Simulation summary

SiH4 adsorbed on Mo(110) precovered with 8.9 Cl per nm², 1.12 nm² cell / optB88-vdW//rev-vdW-DF2 (remark: a rough estimate, and no saddle) / E_pen through the adlayer (relative to the gas phase): 0.89 eV